Calculated properties

When the reaction [C8H17S]* + Ru(tmm)(CO)3 → [C8H17S]Ru(tmm)(CO)2* + CO (Ru(tmm)(CO)3 = tricarbonyl(trimethylenemethane)ruthenium) at a full inhibitor layer of 1-octanethiol (bound by OctSH → C8H17S* + ½ H2; 5.7 per nm²), less one molecule per cell, on clean Ru(0001) (1.57 nm² cell) is calculated with r²SCAN+rVV10 (remark: not checked against measurements; from a constrained structure, not a true saddle; the reference layer relaxed to a lower form; the top may be a constrained point on the way into the layer), the ΔE‡ relative to the separated reactants is 0.87 eV.

When iodoethane adsorbed on clean TiN(100) (1.16 nm² cell) is calculated with transition-state theory on r²SCAN+rVV10 (remark: not checked against measurements), the Arrhenius E_des for intact molecular desorption at 250 °C is 0.61 eV, the lg(A/s⁻¹) for desorption of the undissociated molecule, T = 250 °C is 16.2, the common logarithm of k_des in s⁻¹ for the molecularly adsorbed species leaving intact at 150 °C is 8.9, the common logarithm of k_des in s⁻¹ for the molecularly adsorbed species leaving intact at 250 °C is 10.3, the common logarithm of k_des in s⁻¹ for the molecularly adsorbed species leaving intact at 350 °C is 11.2 and the common logarithm of k_des in s⁻¹ for the molecularly adsorbed species leaving intact at 450 °C is 11.9.

We ran transition-state theory on optB88-vdW//r²SCAN+rVV10 on the reaction Hf(NEtMe)4 → Hf(NEtMe)3* + NEtMe* (opening one of the surface's Si-Si bonds; Hf(NEtMe)4 = tetrakis(ethylmethylamido)hafnium) on Si(100)-2×1:Cl, with a single Cl on every dimer atom (1.18 nm² cell, gas at 10 Pa) (remark: r2SCAN+rVV10 missed its lab check on sticking probabilities; a higher saddle may lie on the way; a lower path may exist; an electron probably moves on adsorption; crowded by its periodic images; the product can fall back, so it assumes a further step that takes 1 s; with estimated vibrations) and found that its log10 of the net rate per site in s⁻¹ at 150 °C, ignoring competing reactions is -33.4, its log10 of the net rate per site in s⁻¹ at 250 °C, ignoring competing reactions is -30.4, its log10 of the net rate per site in s⁻¹ at 350 °C, ignoring competing reactions is -28.7 and its log10 of the net rate per site in s⁻¹ at 450 °C, ignoring competing reactions is -27.5.

We ran transition-state theory on r²SCAN+rVV10 on the reaction MoCl5 → MoCl5* (in which the surface's O-H bond parts) on GaN(0001) slab in which three of every four top gallium atoms carry OH and the fourth carries H2O (1.05 nm² cell, gas at 10 Pa) (remark: this method missed its lab check on sticking probabilities; a lower, reacted state exists; from a constrained structure, not a true saddle; includes a surface proton's move; the polar slab has an unscreened field; the slab has a lower form; with estimated vibrations) and found that its log10(ν / s⁻¹) of the reaction out of the adsorbed state at 250 °C is 12.5 and its lg(k/s⁻¹) for the reaction starting from the adsorbed state, 250 °C is -1.1.

When an inhibitor layer of trimethoxy(propyl)silane (bound by Si(nPr)(OMe)3 → SiC6H15O3* + ½ H2) on uncovered cubic TaN(100) in a distorted form (1.54 nm² cell, 0.6 molecules per nm²) is calculated with r²SCAN+rVV10 (remark: its electronic state is in doubt), the mean d(Si-N) of the bonds to the surface is 1.77 Å, the mean d(C-Ta) of the bonds to the surface is 2.36 Å, the mean d(O-Ta) of the bonds to the surface is 2.17 Å, the mean Q_Bader of a molecule's largest adsorbed fragment is -0.47 e and the change in the cell's dipole moment from the uninhibited surface (positive if its positive end points outward) is 0.49 e Å.

We ran rev-vdW-DF2//r²SCAN+rVV10 on H2O adsorbed on a full inhibitor layer of octylphosphonic acid (bound by OctPO3H2 + OH* → PC8H18O3* + H2O; 4.1 per nm²) on amorphous SiO2 with 4.1 OH per nm² (1.45 nm² cell) (remark: r2SCAN+rVV10 missed its lab check on layers' densities and losses; one patch of a glass that a learned potential made; the reference surface relaxed to a lower form; the slab has a lower form) and found that its non-dissociative adsorption energy (negative if bound) is -0.87 eV.

We ran transition-state theory on optB88-vdW//r²SCAN+rVV10 on the reaction MoCl5 → MoCl5* (between the inhibitors) at a full inhibitor layer of butanal (bound by butanal → C4H7O* + ½ H2; 6.1 per nm²), less one molecule per cell, on clean Co(0001) (1.47 nm² cell, gas at 10 Pa) (remark: not checked against measurements; from a constrained structure, not a true saddle; the adsorbed precursor is ionized, so this holds only at about one per cell; the inhibitors move aside, over an unknown barrier; the product can fall back, so it assumes a further step that takes 1 s; the reference layer relaxed to a lower form; the top may be a constrained point on the way into the layer; with estimated vibrations) and found that its log10 of the net rate per site in s⁻¹ at 250 °C, ignoring competing reactions is -3.3, its log10 of the net rate per site in s⁻¹ at 400 °C, ignoring competing reactions is -5.7 and its log10 of the net rate per site in s⁻¹ at 550 °C, ignoring competing reactions is -7.2.

When the reaction Ge-H* + Ru(dmbd)(CO)3 → Ge-Ru(CO)3(dmbd·H)* (Ru(dmbd)(CO)3 = tricarbonyl(2,3-dimethylbutadiene)ruthenium) on H/Si0.5Ge0.5(100)-(2×1) (two H per dimer, one on each atom) (1.22 nm² cell, gas at 10 Pa) is calculated with transition-state theory on ωB97M-V//r²SCAN+rVV10 (remark: r2SCAN+rVV10 missed its lab check on sticking probabilities; one random arrangement of the alloy; the product can fall back, so it assumes a further step that takes 1 s; the saddle may be that of another motion), the log10 of the net rate per site in s⁻¹ at 150 °C, ignoring competing reactions is -12.3, the log10 of the net rate per site in s⁻¹ at 250 °C, ignoring competing reactions is -10.3, the log10 of the net rate per site in s⁻¹ at 350 °C, ignoring competing reactions is -10.2 and the log10 of the net rate per site in s⁻¹ at 450 °C, ignoring competing reactions is -10.7.

We ran r²SCAN+rVV10 on MoO2Cl2 adsorbed on a full inhibitor layer of octylphosphonic acid (bound by OctPO3H2 → PC8H18O3* + ½ H2; 5.9 per nm²) on clean Mo(110) (1.54 nm² cell) and found that its nearest-neighbor distance from the molecule's Mo to inhibitor H is 3.05 Å, its h(Mo) of the precursor above the uppermost heavy atom of the unperturbed layer is 3.0 Å and its adsorbate net charge from Bader analysis is -0.29 e.

When the reaction [C3H4F3S]* + MoCl5 → Cl* + [C3H4F3S]MoCl4* at a full inhibitor layer of CF3C2H4SH (bound by CF3C2H4SH → C3H4SF3* + ½ H2; 6.1 per nm²), less one molecule per cell, on clean W(110) (1.48 nm² cell) is calculated with optB88-vdW//r²SCAN+rVV10 (remark: not checked against measurements; the reference layer relaxed to a lower form; the top may be a constrained point on the way into the layer), the ΔE‡ relative to the separated reactants is 0.59 eV.

We ran r²SCAN+rVV10 on MoCl5 adsorbed on a full inhibitor layer of (dimethylamino)trimethylsilane (bound by SiMe3(NMe2) → SiC5H14N* + H*; 2.7 per nm²), less one molecule per cell, on adsorbate-free (111) surface of CoSi2 whose outermost trilayer is Si-Co-Si (1.10 nm² cell) (remark: the adsorbed precursor is ionized, so this holds only at about one per cell) and found that its closest Cl···Si contact, Cl of the molecule to Si of the surface is 3.49 Å, its h(Mo) of the precursor above the uppermost heavy atom of the unperturbed layer is -0.5 Å and its adsorbate net charge from Bader analysis is -0.68 e.

We ran r²SCAN+rVV10 on the reaction [C7H7N]H* + Hf(NMe2)4 → [C7H7N]Hf(NMe2)3* + HNMe2 (Hf(NMe2)4 = tetrakis(dimethylamido)hafnium) at a full inhibitor layer of p-toluidine (bound by toluidine + OH* → C7H8N* + H2O; 4.2 per nm²), less one molecule per cell, on a-HfO2 slab with 6.7 surface OH per nm² (1.19 nm² cell) (remark: an unconfirmed saddle; one patch of a glass that a learned potential made; other bonds change too) and found that its d_short(H-N) of the reacting pairs at the TS is 1.19 Å, its longer active H-N distance in the transition state is 1.47 Å, its d_short(Hf-N) of the reacting pairs at the TS is 2.22 Å and its longer active Hf-N distance in the transition state is 2.63 Å.

When the reaction Si3H8 → SiH2(SiH3)* + SiH3* on Ge(100)-p(2×2) (bare surface, buckled dimers) (1.28 nm² cell) is calculated with HSE06-D3(BJ)//r²SCAN+rVV10 (remark: r2SCAN+rVV10 missed its lab check on barriers; a lower path may exist), the reaction barrier from the adsorbed state is 1.10 eV and the ΔE‡ relative to the separated reactants is 0.00 eV.

We ran transition-state theory on r²SCAN+rVV10 on the reaction [C4H10O3Si]H* + RuO4 → [C4H10O3Si]ORuO2(OH)* at a full inhibitor layer of butyltrihydroxysilane (bound by Si(nBu)(OH)3 → SiC4H11O3* + ½ H2; 5.4 per nm²) on bare Cu(111) (1.48 nm² cell, gas at 10 Pa) (remark: not checked against measurements; the reference layer relaxed to a lower form; with estimated vibrations) and found that its Arrhenius activation energy of the reaction from the adsorbed state at 250 °C is 1.22 eV, its log10(ν / s⁻¹) of the reaction out of the adsorbed state at 250 °C is 11.6, its lg(k/s⁻¹) for the reaction starting from the adsorbed state, 250 °C is -0.2, its log10 of the backward rate constant (s⁻¹) at 250 °C is -4.1 and its log10 of the probability of reaction per gas-surface collision at 250 °C is -11.1.

When the reaction N-H* + HfCl4 → N-HfCl3* + HCl at a full inhibitor layer of phenol (bound by phenol → C6H5O* + H*; 1.7 per nm²) on a-Si3N4 with an areal density of 4.3 per nm² for NH2 and 4.3 per nm² for NH (1.16 nm² cell) is calculated with r²SCAN+rVV10 (remark: one patch of a glass that a learned potential made; the slab has a lower form), the transition-state Bader charge of the reacting H atom is 0.34 e, the transition-state Bader charge of the reacting Hf atom is 2.52 e and the transition-state Bader charge of the reacting Cl atom is -0.35 e.

When the reaction Ru(Et-chd)* + H2 → RuH(Et-chd·H)* on amorphous Ta2O5 with 4.7 OH per nm², carrying the product of Ru(PhEt)(Et-chd) → RuC8H12* + C8H10* (and then C8H10 leaves to the gas) (1.27 nm² cell, gas at 10 Pa) is calculated with transition-state theory on r²SCAN+rVV10 (remark: not checked against measurements; a barrierless path may exist; a lower path may exist; includes a rearrangement of the surface; one patch of a glass that a learned potential made; the precursor's own reaction is doubtful; the slab has a lower form; with estimated vibrations), the log10(ν / s⁻¹) of the reaction out of the adsorbed state at 250 °C is 13.3 and the lg(k/s⁻¹) for the reaction starting from the adsorbed state, 250 °C is 6.4.

We ran transition-state theory on optB88-vdW//r²SCAN+rVV10 on the reaction Ru(chd)(CO)2* + H2 → RuH(CO)2(chd·H)* on amorphous MoO3 with 4.1 OH per nm² (a model of molybdenum's native oxide), carrying the product of Ru(chd)(CO)3 → Ru(chd)(CO)2* + CO (1.46 nm² cell, gas at 10 Pa) (remark: not checked against measurements; its electronic state is in doubt; one patch of a glass that a learned potential made; the precursor's own reaction is doubtful; the product can fall back, so it assumes a further step that takes 1 s; with estimated vibrations) and found that its log10 of the net rate per site in s⁻¹ at 150 °C, ignoring competing reactions is -8.1, its log10 of the net rate per site in s⁻¹ at 250 °C, ignoring competing reactions is -8.5, its log10 of the net rate per site in s⁻¹ at 350 °C, ignoring competing reactions is -8.9 and its log10 of the net rate per site in s⁻¹ at 450 °C, ignoring competing reactions is -9.1.

We ran transition-state theory on rev-vdW-DF2//r²SCAN+rVV10 on MoF6 adsorbed on a-InGaZnO4 slab with 6.9 surface OH per nm² (1.16 nm² cell, gas at 10 Pa) (remark: not checked against measurements; a lower, reacted state exists; includes a rearrangement of the surface; one patch of a glass that a learned potential made; the slab has a lower form) and found that its base-10 logarithm of the equilibrium fractional coverage of the intact adsorbate at 250 °C, without reactions is 0.0.

We ran transition-state theory on optB88-vdW//r²SCAN+rVV10 on the reaction Mo(PhEt)* + H2 → MoH(PhEt)* + H* (with that H on an atom that held the fragment) on amorphous WO3 with 4.1 OH per nm² (a model of tungsten's native oxide), carrying the product of Mo(PhEt)2 → Mo(PhEt)* + PhEt (1.46 nm² cell, gas at 10 Pa) (remark: not checked against measurements; a higher saddle may lie on the way; a lower path may exist; a spin crossing wasn't calculated; one patch of a glass that a learned potential made; the precursor's own reaction is doubtful; with estimated vibrations) and found that its lg(k/s⁻¹) for the reaction starting from the adsorbed state, 250 °C is 3.6.

When the reaction O-[C6H11]* + MoCl5 → O-MoCl4* + [C6H11]Cl* at a full inhibitor layer of 3-hexyne (bound by hexyne + H* → C6H11*; 2.8 per nm²) on wz-CoO(0001) with 5.7 bridging OH nm⁻², as a model of the native oxide on cobalt (1.40 nm² cell, gas at 10 Pa) is calculated with transition-state theory on r²SCAN+rVV10 (remark: not checked against measurements; a higher saddle may lie on the way; a product has no bond to the surface, and might desorb; a surface atom is drawn up, over an unknown barrier; an unconfirmed saddle; other bonds change too; the adsorbed precursor is ionized, so this holds only at about one per cell; with estimated vibrations), the log10 of the net rate per site in s⁻¹ at 250 °C, ignoring competing reactions is -17.1, the log10 of the net rate per site in s⁻¹ at 400 °C, ignoring competing reactions is -13.5 and the log10 of the net rate per site in s⁻¹ at 550 °C, ignoring competing reactions is -11.1.

When (cyclopentadienyl)indium adsorbed on a full inhibitor layer of aniline (bound by aniline + OH* → C6H6N* + H2O; 4.5 per nm²), less one molecule per cell, on a-Al2O3 slab with 7.2 surface OH per nm² (1.11 nm² cell) is calculated with optB88-vdW//r²SCAN+rVV10 (remark: not checked against measurements; one patch of a glass that a learned potential made; the slab has a lower form), the non-dissociative adsorption energy (negative if bound) is -0.55 eV.

We ran optB88-vdW//r²SCAN+rVV10 on the reaction C5H7O2* + H* → Hacac at a full inhibitor layer of acetylacetone (enol) (bound by Hacac + OH* → C5H7O2* + H2O; 2.5 per nm²) on non-crystalline RuO2 skin on Ru(0001) carrying 3.8 OH groups per nm² (native oxide of ruthenium, modelled) (1.57 nm² cell) (remark: r2SCAN+rVV10 missed its lab check on layers' densities and losses; a higher saddle may lie on the way; a structure isn't fully relaxed; its electronic state is in doubt; one patch of a glass that a learned potential made; other bonds change too) and found that its activation barrier is 2.38 eV.